According to r2SCAN on r2SCAN+rVV10 geometries, a surface Si atom (bonded to 4 N, and to N of the adsorbate; 1.5 Å below the adsorbate-free surface's top heavy atom) beside intact adsorbed aniline on a-Si3N4 with 4.3 F/nm² and 4.3 NH/nm² (areal coverage of 0.86 per square nanometer) (remark: one small patch, and a learned potential made the glass; the surface is metastable, as it has a lower form) has a ground-state Bader charge of Si of 3.05 e and a Q_Bader of Si (final state, incl. core-hole charge) of 2.83 e.
At the r²SCAN level, vanadium (V, which isn't a vacancy) on Si's site next to interstitial F in 4H-SiC [P63mc] (4H polytype, charge 0, on the Si site with 4 C at 1.89 to 1.90 Å) shows a Si Bader charge averaged over 2 atoms located 3.9 Å from the center of the defect of 2.72 e, a Bader atomic charge at a single Si site (distance to defect centre: 4.5 Å) of 2.74 e and a Si Bader charge averaged over 2 atoms located 4.7 Å from the center of the defect of 2.75 e.
At the r2SCAN on r2SCAN+rVV10 geometries level, a surface Si atom (bonded to O and 2 C, and to Si of the adsorbate; 1.4 Å below the adsorbate-free surface's top heavy atom) beside reacted SiF2 (turned into CH3F2Si (with CH3 from the slab, on Si)) on α-cristobalite SiO2(101) surface with 2.4 OSi(CH3)3 and 2.4 OH groups per nm² (areal coverage of 0.61 per square nanometer) (remark: one of several forms of this termination; other products may be lower) shows a ground-state Bader charge of Si of 2.47 e and a Q_Bader of Si (final state, incl. core-hole charge) of 1.34 e.